DFT results

Mn₂FeAl (No. 123) was studied in HSE (remark: doubtful: it relaxed to a cell whose proportions differ from the given one's by over 8%), where its polycrystalline shear wave velocity equals 3.525 km s⁻¹ and its θ_D from the mean sound velocity equals 469.7 K.
LaAgZnGa2 (F222) was studied in HSE, where its calculated VBM–CBM gap equals 0.00 eV.
Within r²SCAN, Cs₂Na₂Cd₂Te₃Se (No. 5) is found to have a formation energy per atom of -1.05 eV/atom.
Zn2Sb2O7 (C2/c) was studied in r²SCAN, where its avg. NN distance at the Sb site (4 neighbors) equals 1.906 Å.
Within HSE, theta-Al₂O₃ (under 6 GPa) is found to have a calculated VBM–CBM gap of 6.84 eV. Experiment gives Al2O3 (θ, C2/m) at ambient pressure a band gap of 7.4 eV.
BaSrAuAs (No. 216) was studied in PET-MAD-S 1.6 (machine-learned potential), where its formation energy per atom equals -1.11 eV/atom.
GeSe₂ (No. 152) was studied in r²SCAN, where its highest zone-center phonon frequency of the computed cell equals 284.9 cm⁻¹.
InGa₂AlSbAs₃ (No. 38) was studied in PET-MAD-S 1.6 (machine-learned potential), where its mean atomic volume equals 25.7 A^3/atom.